the aqueous half-reaction [Cu(OH)2(H2O)3] + e⁻ ⇌ [Cu(OH)2]⁻ + 3 H2O was studied in LC-ωPBE-D3(BJ)/SMD//B3LYP-D4 with no outer waters and a literature proton hydration energy (remark: the same calculation in ωB97M-V/SMD missed its lab check; the method's mean absolute error on like measurements is 0.44 V), where its standard reduction potential vs SHE equals 0.60 V.
Within ωB97M-V//ωB97X-D3(BJ), the product complex of the gas-phase protolysis Pt(MeCp)(CH3)3 + N2H4 → Pt(NH2NH)(CH3)3 + MeCpH (singlet; MeCpH: 1-methylcyclopentadiene) (remark: not checked against measurements) is found to have an enthalpy at 298 K relative to the separated reactants of 62.1 kJ/mol.
Co at the [1-10]-tilt Σ11 (332) symmetric grain boundary in fcc Cu (sitting substitutionally on Cu positions, solute excess counted as 3.34 solute atoms per nm²) was studied in LDA + Landauer transport (remark: the same calculation in r2SCAN missed its lab check on pure metals' clean boundaries; the solute hardly binds there; the solute's site lies off the boundary plane; what a magnetic solute adds depends strongly on the functional; may not be converged), where its specific resistance of one spin channel alone (spin up) equals 0.398 fΩ m² and its specific resistance of one spin channel alone (spin down) equals 0.933 fΩ m².
Within r²SCAN + T-matrix and Boltzmann transport, the lithium interstitial in monoclinic gallium oxide (defects of charge +1 at 1×10²⁰ cm⁻³, no scattering by free electrons or holes, mean over crystal directions) (remark: this method missed its lab check on dopants that give free carriers; the defect's scattering is probably a little low) is found to have a lattice thermal conductivity at 300 K (with only the defect's force-constant change, as if it had no mass) of 16.4 W/(m K).
Within LAK on r²SCAN geometries, an O atom (bonded to 2 In and 1 Ga at 1.89 to 2.14 Å) in low-density amorphous InGaZnO4 (5.24 g/cm³) (quenched sample no. 1, free of defects) (remark: such values missed their lab check; a learned potential made the glass) is found to have a quadrupole coupling C_Q of ¹⁷O of 4.38 MHz.
the reaction Ru(C2H5)Cp(CO)2* + O* → Ru(cyclo[CCHCHCHCH])(C2H5)(CO)2* + OH* on Ru(10-11) was studied in r²SCAN+rVV10//rev-vdW-DF2 (remark: the same calculation in rev-vdW-DF2 missed its lab check; a lower minimum lies just before the saddle), where its activation barrier from the separately adsorbed reactants equals 0.75 eV.
Within rev-vdW-DF2//r²SCAN+rVV10, the reaction Ni* + 2 Cl* + HNMe2(g) → Ni vacancy + NiCl(NMe2)(g) + HCl(g) at a top Ni atom (originally bonded to 5 Cl) on NiCl2(10-14) surface (in-plane supercell area: 1.44 nm2) (remark: r2SCAN+rVV10 missed its lab check on which materials etch; its electronic state is in doubt) is found to have an overall reaction energy per atom removed of 3.29 eV.
F on O's site next to F on O's site in α-Al2O3 (space group R-3c) (in its lowest form at each charge) was studied in HSE06 (remark: not checked against measurements), where its lowest principal value of the elastic dipole (positive if it expands the crystal) (charge -2, Fermi level at the valence band top) equals 7.1 eV, its middle principal value of the elastic dipole (positive if it expands the crystal) (charge -2, Fermi level at the valence band top) equals 26.1 eV and its highest principal value of the elastic dipole (positive if it expands the crystal) (charge -2, Fermi level at the valence band top) equals 40.6 eV.
the N_O defect in a-In-Zn-O (In/Zn = 2/1) (site: O, original bonds: O–In 2.05 Å, O–In 2.11 Å, O–In 2.13 Å) was studied in r2SCAN (remark: a learned potential made the glass; not checked against measurements, and a related check on crystals missed; one site in one model), where its transition level above valence band (+1/-1) equals 0.68 eV.
Within RPBE on rescaled PBEsol geometries, a freestanding (111) thin film (t = 0.4 nm) of Co (cobalt) (space group Fm-3m, #225) (2-layer slab) is found to have a density of states at the Fermi level of 0.781 states/(eV atom).
Interstitial C in beta-Si3N4 (space group P63/m) (charge -1, Cs symmetry) was studied in HSE06 at r²SCAN's lattice, where its bond length C-N (at the defect) equals 1.466 Å.
the reaction Ru(dmbd)(CO)3* → Ru(CH3C(CH2)C(CH2)CH2)(CO)3* + H* on Ru/Si-terminated CsCl-type RuSi(110) (dmbd: 2,3-dimethylbutadiene) was studied in RPBE//rev-vdW-DF2, where its energy of the transition state relative to the gas-phase reactant equals 1.69 eV.
Within ωB97M-V//ωB97X-D3(BJ), the gas-phase dissociation SnH3F⁺ (rearranged) → SnH3 + F⁺ (remark: not checked against measurements) is found to have a dissociation energy at 0 K of 13.35 eV.
A C atom (bonded to 3 H and C; one of 2 alike) of intact adsorbed iPrOH on clean C54-TiSi2(001) (adsorbed at a surface density of 0.64 × 10¹⁴ per cm²) was studied in r²SCAN on r²SCAN+rVV10 geometries (remark: the thin slab distorts; the surface is metastable, as it has a lower form), where its Bader charge of C (ground state) equals 0.07 e.
Within r²SCAN+rVV10, the reaction O-Hf(C5H5)(NMe2)2* + NH3 → O-Hf(C5H5)(NH2)(NMe2)* + HNMe2 (co-reactant's ligand exchange; following O-H* + HfCp(NMe2)3 → O-Hf(C5H5)(NMe2)2* + HNMe2; the grafted Hf is bonded to one O of the surface) on SiO2(101) surface (α-cristobalite) bearing 4.9 OH/nm² as single silanols (1.63 nm² simulation cell) (remark: this method missed its lab check on barriers; a higher saddle may lie on the way; a lower path may exist) is found to have an activation barrier (from the adsorbed state) of 1.15 eV and a transition-state energy (relative to the separated reactants) of 0.41 eV.
SiMe3(NMe2) adsorbed on bare Si(100), with buckled dimers (p(2×2)) (molecular adsorption, coverage 0.85 nm⁻²) was studied in CCSD(T)-corrected RPA+rSE//r²SCAN+rVV10 (remark: not checked against measurements), where its adsorption energy (negative if bound) equals -1.73 eV.
Within RPBE//rev-vdW-DF2, CH2CHCH(ads) on TaSi2(10-12) with Si termination (remark: the same calculation in rev-vdW-DF2 missed its lab check) is found to have a formation energy (against CH4(g) and H2(g)) of 3.43 eV.
HfO2 in the tetragonal P42/nmc structure with Tm replacing 12.5% of the cations, charge-balanced by vacancies on 3.12% of the O sites (zero pressure, one Hf28Tm4O62 SQS) was studied in r²SCAN+rVV10 (remark: this method missed its lab check; the tetragonal cell is distorted, and is tetragonal only on average; the cell is held, and may deform if free; the atoms moved further after the cell was relaxed, which leaves some stress; nearer to cubic than to tetragonal), where its mean static permittivity (at fixed strain) equals 25.5, its lowest principal static permittivity (at fixed strain) equals 23.8, its middle principal static permittivity (at fixed strain) equals 24.7 and its highest principal static permittivity (at fixed strain) equals 28.0.
Within r2SCAN, the carbon-nitrogen pair (C_i–N_i) in 4H-silicon carbide (4H polytype, charge -1, C1 symmetry, local vibrational mode: the 5th highest of 7) (remark: may lie within the host's longitudinal optical band) is found to have an isotope shift of the harmonic wavenumber (¹⁵N in place of ¹⁴N at the defect's N) of -4.4 cm-1 and an isotope shift of the harmonic wavenumber (¹³C in place of ¹²C at the defect's C) of -1.5 cm-1.
gaseous PhPO3H2 (name: phenylphosphonic acid) was studied in r²SCAN-D4//ωB97X-D3(BJ) (remark: not checked against measurements; the ion is at best metastable), where its adiabatic electron affinity equals 0.08 eV and its anion vertical detachment energy equals 0.41 eV.
Within r²SCAN-D4//ωB97X-D3(BJ), dissociative electron ionisation of isolated ZrCl3(NSi2H6) (products: ZrCl3, rearranged NSi2H6⁺, 2 e⁻) (remark: not checked against measurements) is found to have a thermochemical threshold energy at 0 K of 10.46 eV.
Within r2SCAN, a freestanding (001) thin film (t = 1.18 nm) of NbAs (niobium arsenide) (space group I41md, #109) (ordered adsorption of 8.3 F atoms per nm² on the top Nb face of an asymmetrically terminated film 8 atomic layers thick, current flow at 300 K along the in-plane <100> direction that conducts less, from projections on atom-centered spheres) is found to have a share of the ballistic conductance (layer 6 from the top, As) of 2.8 %, a share of the ballistic conductance (layer 7 from the top, Nb) of 17.9 % and a share of the ballistic conductance (layer 8 from the top, As) of 16.7 %.
AbBcA BaCcB-stacked bilayer In2S3 (α-In2Se3 structure) with the tetrahedral sides facing outward (site letters run upward through the stack, cations lowercase and anions uppercase) was studied in rev-vdW-DF2 (remark: not checked against measurements; a layer's own planes slip at some shifts, so it may keep its form only by symmetry), where its valence band maximum relative to the vacuum above equals -5.638 eV and its conduction band minimum relative to the vacuum above equals -4.747 eV.
Within r²SCAN with HSE06 band edges, antimony incorporated on the zirconium sublattice in polar orthorhombic zirconia (remark: this method missed its lab check) is found to have a highest stable charge of 1 e and a lowest stable charge of -1 e.
Within rev-vdW-DF2//r²SCAN+rVV10, the initially bare (110) surface of rutile SnO2 after exchanging 0.8 oxygen atoms per square nanometer for 2 chlorine atoms apiece (in-plane supercell area: 1.29 nm2) (remark: sensitive to the slab's thickness) is found to have a shift of the vacuum level from the unmodified surface (against the potential deep in the slab) of 0.16 eV.
Within r²SCAN+rVV10, wurtzite GaN containing 33.3 at.% lutetium relative to total cations (unstressed, one Ga32Lu16N48 SQS, uniform polarity inversion across the flat-layer hexagonal state) (remark: not checked against measurements) is found to have a switching barrier of 237.1 meV per formula unit, an energy of the reversed state relative to the start, with the dopants left in place of 1.5 meV per formula unit and a spontaneous polarization (half the charge switched along c) of 111.4 μC/cm².
Within r2SCAN, an O atom (bonded to 4 In; 2.64 Å from the defect) at interstitial H (charge -1; as H on metal; nearest metals In at 1.9 Å, In at 1.9 Å, In at 2.8 Å, In at 3.0 Å and In at 3.3 Å) in a-In-Ga-O (cation ratio In:Ga = 2:1) (remark: not checked against measurements; a learned potential made the glass; usually not the lowest form at this charge; includes a lasting rearrangement of the glass; without the cell's charged background, about 0.2 eV higher per unit of positive charge; with the core hole its sign may differ) is found to have an initial-state O 1s binding-energy shift (relative to its element's mean in the defect-free film) of 0.30 eV and an initial-state O 1s binding-energy shift (relative to the same atom without the defect) of -0.01 eV.
Within ωB97M-V//ωB97X-D3(BJ), the gas-phase dissociative ionization e⁻ + AlMe(NH2)2 → AlMe(NH2)⁺ + NH2 + 2 e⁻ (remark: not checked against measurements) is found to have a thermochemical threshold energy at 0 K of 10.94 eV.
the reaction Ni(iPr-dad)2* → Ni(CH3CH(CH3)NCHCHNC(CH3)CH3)(iPr-dad)* + H* on Al/Ni-terminated NiAl(110) precovered with 12.2 Al per nm² (1.64 nm² cell, iPr-dad: 1,4-diisopropyl-1,4-diazabutadiene) was studied in rev-vdW-DF2 (remark: this method missed its lab check on clean surfaces' barriers; it binds differently on the clean surface), where its energy of the transition state less that on the clean surface, both relative to the gas equals 0.04 eV.
Within r2SCAN, interstitial B at the coincidence interface of C54 TiSi2(001) with Si-terminated 3C-SiC(111) (one solute atom per 0.59 nm², matched at 3:7 surface cells, rotated by 10.7°, SiC strained by 1.6% and 1%, with a the shortest axis and c the longest) (remark: this method missed its lab check; an idealized interface, with no sites tried inside the SiC; a lower, rearranged form isn't counted) is found to have a Rice-Wang change in the work of separation per solute atom (negative if embrittling) (solute on the TiSi2 fracture surface) of -0.31 eV and a change in the work of separation per area (solute on the TiSi2 fracture surface) of -0.08 J/m².
Within a mean-field microkinetic model on r²SCAN+rVV10//rev-vdW-DF2 (worse than guessing on published processes), thermal AB-cycle ALD of WSi2 (A = WCl6, B = SiH3CH3) on Si-terminated tetragonal WSi2(112) (doses: 10 Pa for 2 s then 100 Pa for 10 s, with 5 s purges) (remark: this model missed its lab check; some by-products' volatility is assumed; saturation is unsure, as dense layers rebuild the surface; no growth of WSi2, with solid C favoured; that may be false, as this functional puts deposition too far uphill) is found to have a net Si growth per cycle (200 °C) of 0.00 atoms/nm² and a net W growth per cycle (200 °C) of 0.00 atoms/nm².
Within r²SCAN-D4//PBE0-D3(BJ), the gas-phase reaction Li(OtBu) → Li(OH) + Me2C=CH2 (remark: not checked against measurements) is found to have an activation enthalpy at 298 K (one step) of 235.3 kJ/mol.